Computed values

| Compound | Case | Functional | Remark | Result |
|---|---|---|---|---|
| a-GeS$_2$ | one H2O molecule | transition-state theory on PBE0-D3(BJ) on r2SCAN+rVV10 geometries | not checked against measurements; a learned potential made the glass; may hold only below about 10^3 Pa; uncertain by an order of magnitude or more; a real film may be far more permeable; in some cells a lower path may be missing, or what the saddle joins is unconfirmed, or the barrier is only a lower bound for its path, or one of the path's saddles is unconfirmed, so the barrier may be too low, or the top is approximate, as no saddle converged | log10 of the permeability in mol/(m s Pa) (dilute gas, 25 °C, median over 5 cells) -14.1 |
| Zr diffusion along the coincidence interface of Cu(001) with TiN(001) | matched at 13:9 surface cells, rotated by 33.7°, TiN strained by 1.5% and 1.5% | r2SCAN | this method missed its lab check; an idealized interface; may depend on the cell's width | activation energy in the easiest direction minus the bulk's 0.22 eV; activation energy in the easiest direction minus the bulk's, plus the segregation energy -1.24 eV |
| InGaZnO$_4$ (amorphous, quench rate = 3 K/ps) | O atom (bonded to 2 Ga and 1 Zn; 2.84 Å from the defect) at an O vacancy holding one H (charge +1; as H on metal; the missing O was bonded to 1 In, 1 Ga and 1 Zn; nearest metals Ga at 1.9 Å, Zn at 1.9 Å, In at 2.2 Å, Ga at 3.5 Å and Ga at 3.5 Å) | HSE06 on r2SCAN geometries | such values missed their lab check; a learned potential made the glass | quadrupole coupling C_Q of ¹⁷O 5.48 MHz |
| anatase (TiO$_2$) | Bi incorporated on the Ti sublattice ($\mathrm{Bi_{Ti}}$), net spin moment: 1 μB for charge 0, 0 μB for charge -1 | HSE06 | one charge is never the lowest (negative U) | transition level above valence band (0/-1) 2.34 eV; transition level below conduction band (0/-1) 1.34 eV |
| Si-C bond cleavage of the SiF$_3$-CF$_3$ cluster by F⁻ in aqueous solution (pristine or plasma-exposed low-k film model) | 1 M etchant, 3 more waters treated explicitly, associative channel | ωB97M-V/SMD//B3LYP-D4 | this method missed its lab check | gas-phase electronic part of the Gibbs energy barrier at 25 °C 111.0 kJ/mol; continuum solvation part of the Gibbs energy barrier at 25 °C 18.3 kJ/mol; zero-point part of the Gibbs energy barrier at 25 °C -9.6 kJ/mol; thermal enthalpy part of the Gibbs energy barrier at 25 °C 0.5 kJ/mol; entropic (-TΔS) part of the Gibbs energy barrier at 25 °C -3.0 kJ/mol |
| reaction WOCl4(g) + 4 SiH2Cl2(g) → WSi2(s) + SiCl4(g) + SiCl3OH(g) + H2(g) + 5 HCl(g) | - | CCSD(T) with measured sublimation enthalpies and rev-vdW-DF2's formation energy of the solid | - | reaction enthalpy at 298 K -1.18 eV |
| clean (001)-oriented slab of monoclinic WO$_3$ | etch step SF4(g) → F (on 1 W) + SF3 (on 1 O) (SF4 breaking its S-F bond), 1.08 nm² slab cell | transition-state theory on ωB97M-V//r2SCAN+rVV10 | not checked against measurements; a higher saddle may lie on the way | log10 of the rate of crossing the barrier in s⁻¹ (from the gas at 1 Torr, per free site, 250 °C) -6.3; log10 of the rate of crossing the barrier in s⁻¹ (from the gas at 1 Torr, per free site, 600 °C) -3.5; log10 of the rate constant of crossing the barrier in s⁻¹ (from the adsorbed state, 25 °C) -13.9; log10 of the rate constant of crossing the barrier in s⁻¹ (from the adsorbed state, 250 °C) -2.7; log10 of the rate constant of crossing the barrier in s⁻¹ (from the adsorbed state, 600 °C) 3.3 |
| one Se atom on a suspended h-BN monolayer with a V_B whose 3 rim atoms are O-substituted | - | HSE06-D3(BJ) on r2SCAN+rVV10 geometries | barely checked against measurements | binding energy (at its deepest site, against the free atom, positive if bound) 0.52 eV; energy relative to an adatom on the pristine sheet (at its deepest site) -0.04 eV |
| low quartz (SiO$_2$) | complex of Al incorporated on the Si sublattice and S incorporated on the O sublattice ($\mathrm{Al_{Si}}$–$\mathrm{S_{O}}$), charge 0, spin 1/2, about C1 symmetry, nucleus: O with 1 Si at 1.59 Å and 1 Al at 1.71 Å, 2.85 Å from the atom with the most spin | r2SCAN on HSE06 geometries | - | quadrupole coupling eQVzz/h of ¹⁷O -3.02 MHz; net spin on the atom (in its Voronoi cell) 0.059 electrons |
| HCHO/Ir(100) | - | RPBE//rev-vdW-DF2 | the same calculation in rev-vdW-DF2 missed its lab check | adsorption energy (negative if bound) -0.61 eV; formation energy (against CH4(g), H2O(g) and H2(g)) 1.76 eV |
| amorphous Al2O3 with 7.2 OH per nm² | Si atom (bonded to 2 H and 2 N) of intact adsorbed SiH2(NEt2)2, coverage 0.45 per nm² | PBEsol ΔSCF on r2SCAN+rVV10 geometries | its lab check passed, but had no case like this; one small patch, and a learned potential made the glass; the surface is metastable, as it has a lower form | core-level Si 2p3/2 binding energy (from the vacuum level of the adsorbate-free surface, calibrated to one measured line) 106.32 eV |
| non-crystalline In–Ga–Zn oxide with [In]:[Ga]:[Zn] = 2:1:3 | O atom (bonded to 2 In, 1 Ga and 2 Zn; 3.07 Å from the defect) at an O vacancy (charge +2; the missing O was bonded to 2 In and 1 Zn; nearest metals In at 2.3 Å, In at 2.5 Å, Zn at 2.8 Å, Ga at 2.9 Å and Ga at 3.0 Å) | r2SCAN | not checked against measurements; a learned potential made the glass; without the cell's charged background, about 0.2 eV higher per unit of positive charge; with the core hole its sign may differ | initial-state O 1s binding-energy shift (relative to its element's mean in the defect-free film) -0.28 eV; initial-state O 1s binding-energy shift (relative to the same atom without the defect) -0.18 eV |